{"compound": "RuCoNiAl6", "space_group": "P3m1", "system": "(11-20) surface, 8.1 Å film", "method": "DFT (PBEsol)", "E_surf [J/m²]": 1.6}
{"compound": "Ga₂O₃", "system": "slab model of the (100) surface, about 12 Å thick", "method": "DFT-LDA", "conduction band minimum below the vacuum level [eV]": 5.4}
{"compound": "HfGe₂SiO₈", "space_group": "Cmmm, no. 65", "system": "N dopant on an O site (N_O) (next to 2 Ge and 1 Hf), 6.25% N", "method": "DFT (PBE)", "calculated max. energy gap near EF [eV]": 1.605, "calculated energy separation between the highest filled and lowest empty states [eV]": 0.406}
{"compound": "Ga7Al7Sb2As12", "space_group": "P1", "system": "close pair", "method": "GFN1-xTB (tight binding)", "pair association energy (negative favors association) [eV]": -0.051}
{"compound": "Ba₂HfZrSO₅", "space_group": "Imma, no. 74", "method": "DFT (PBE)", "hole effective mass mh* harmonically averaged over directions [m_e]": 0.940, "alloy formation enthalpy from the P4/mmm parent compounds Ba₂HfZrO₆ and Ba₂HfZrS₆ [meV/atom]": 53.04}
{"compound": "Sb2SeTe2", "space_group": "R3m", "system": "sheet, 1 layer", "method": "PBE+D3(BJ)", "energy of cleavage [J/m²]": 0.5}
{"compound": "InGa2As3", "space_group": "I-4m2", "system": "(100) surface, 8.3 Å film", "method": "PET-OMAD-S (machine-learned potential)", "E_surf [J/m²]": 0.6}
{"compound": "RhCuAl₂", "space_group": "P4/mmm, no. 123", "method": "DFT-LDA", "calculated E_gap [eV]": 0.0}
{"compound": "MnFe₂Co", "space_group": "P4mm, no. 99", "method": "DFT (PBE)", "formation energy [eV atom⁻¹]": 0.0}
{"compound": "InAl₃As₄", "space_group": "Cm, no. 8", "method": "PET-OMAD-S (machine-learned potential)", "formation energy [eV atom⁻¹]": -0.4}
{"compound": "YPbPS", "space_group": "P4/mmm", "system": "(110) surface, 5.8 Å film", "method": "rev-vdW-DF2", "remark": "doubtful: it includes the strain energy of another functional's geometry", "E_surf [J/m²]": 0.6}
{"compound": "AuIn₂Sn₂", "space_group": "C2/m, no. 12", "system": "(001) slab, 6.4 Å film", "method": "DFT (PBE)", "electron work function [eV]": 4.1}
{"compound": "SiGe", "space_group": "P3m1, no. 156", "system": "(112̄0) slab, 4.0 Å film, hydrogen-capped", "method": "RPBE", "conduction band minimum below the vacuum level [eV]": 2.7}
{"compound": "Pb2MgSeTe2", "space_group": "P3m1", "system": "In substituting for Pb (next to 6 Te), 1 in 8", "method": "DFT (PBEsol)", "remark": "doubtful: the moment doesn't fit the electron count, so bands are partly filled on this k-mesh", "calculated energy separation between the highest filled and lowest empty states [eV]": 0.000}
{"compound": "Mo2C", "space_group": "Pbcn", "system": "(001) surface, 10.4 Å film", "method": "optB88-vdW", "average DOS within approximately ±0.2 eV of the Fermi level [states/eV per atom]": 0.761}
{"compound": "Ga₃As₂Sb", "space_group": "P3m1, no. 156", "system": "(112̄0) slab, 6.2 Å film", "method": "HSE06 hybrid DFT", "VBM depth below vacuum [eV]": 5.3}
{"compound": "Sb₄Se₃Te₃", "space_group": "C2/m, no. 12", "system": "(010) slab, 4.1 Å film", "method": "DFT (PBE)", "conduction band minimum below the vacuum level [eV]": 3.5}
{"compound": "rutile GeO2", "space_group": "P42/mnm", "system": "In substituting for Ge, 12.5% In", "method": "DFT (PBEsol)", "a [Å]": 4.501, "cell parameter along the c axis [Å]": 2.932, "mean distance between the dopant and its 6 nearest neighbours [Å]": 2.077, "relative variation of the volume per atom [%]": 5.069}
{"compound": "Ba₄SeS₇", "space_group": "P1, no. 1", "method": "DFT-LDA", "mean atomic volume [A^3/atom]": 28}
{"compound": "AlS", "space_group": "P6₃mc, no. 186", "system": "Sb dopant on a S site (Sb_S) (site 1 of 4), 1 in 24", "method": "r2SCAN+D3(BJ)", "a [Å]": 3.589, "cell parameter along the c axis [Å]": 31.57, "mean distance between the dopant and its 3 nearest neighbours [Å]": 2.572, "relative variation of the volume per atom [%]": 1.298}
{"compound": "NaYBi", "space_group": "I4/mmm, no. 139", "system": "Mg dopant on a Bi site (Mg_Bi), 25% Mg", "method": "DFT (PBE)", "average DOS within approximately ±0.4 eV of the Fermi level [states/eV per atom]": 0.661}
{"compound": "Ta3Nb", "space_group": "Fm-3m", "system": "Li substituting for Ta (next to 4 Nb and 4 Ta), 1 in 24", "method": "r2SCAN meta-GGA", "a [Å]": 6.599, "mean distance between the dopant and its 8 nearest neighbours [Å]": 2.807, "relative variation of the volume per atom [%]": -0.695}
{"compound": "Pt₃SSe₅", "system": "P dopant on a S site (P_S) in a sheet, 1 in 4", "method": "DFT-LDA", "calculated max. energy gap near EF [eV]": 0.651, "calculated energy separation between the highest filled and lowest empty states [eV]": 0.168}
{"compound": "Al3P2As", "system": "(100) film, about 8 Å thick ({110} on the underlying cubic axes), with N for the outermost As", "method": "HSE06 hybrid DFT", "calculated E_gap [eV]": 2.1}
{"compound": "PbSnSSe", "space_group": "Pmm2, no. 25", "system": "neutral S vacancy defect (Vac_S), 32-atom cell, from the pure elements", "method": "DFT (PBEsol)", "defect formation energy [eV]": 1.8}
{"compound": "Na4Bi3SbSe8", "space_group": "R-3m", "method": "revPBE+D3(BJ)", "remark": "doubtful: it includes the strain energy of another functional's geometry", "alloy formation enthalpy from the Fd3̄m parent compounds NaBiSe₂ and NaSbSe₂ [meV/atom]": 0.699}
{"compound": "Ga₃AlAs₄", "space_group": "Cm, no. 8", "system": "(010) slab, 10.2 Å film", "method": "DFT (PBE)", "conduction band minimum below the vacuum level [eV]": 4.2}
{"compound": "epsilon-FeSi", "system": "(001) slab, 8.8 Å film", "method": "r2SCAN meta-GGA", "E_surf [J/m²]": 2.0}
{"compound": "rock-salt BaS", "space_group": "Fm-3m", "system": "(110) surface, 6.7 Å film", "method": "PBE+D3(BJ)", "VBM depth below vacuum [eV]": 3.5, "experiment": "BaS (cubic, Fm-3m): ionisation energy = 4.9 eV (298 K, photoelectric threshold)"}
{"compound": "Al₃GaP₃As", "space_group": "Amm2, no. 38", "method": "r2SCAN meta-GGA", "remark": "doubtful: it includes the strain energy of another functional's geometry", "formation energy [eV atom⁻¹]": -0.7}
{"compound": "In₂SeS", "space_group": "R3m, no. 160", "method": "RPBE+D3", "remark": "doubtful: it includes the strain energy of another functional's geometry", "formation energy [eV atom⁻¹]": -0.6}
{"compound": "HfTi₂VO₈", "space_group": "P2/m, no. 10", "method": "r2SCAN meta-GGA", "largest local spin magnetic moment μ_spin [μB]": 1.008}